Calculated properties

We ran r2SCAN+SOC on AlTi4 (#15) (remark: doubtful: the average over energy may be far from the value at the Fermi level itself, and can even change the other way) and found that its electronic DOS in a window of about ±0.4 eV centered on the Fermi energy is 1.210 states/eV per atom. When the (100) facet of GaIn2SeTe2 (#107) (6.3 Å thick film) is calculated with DFT-PBEsol, the electronic DOS in a window of about ±0.2 eV centered on the Fermi energy is 0.304 states/eV per atom.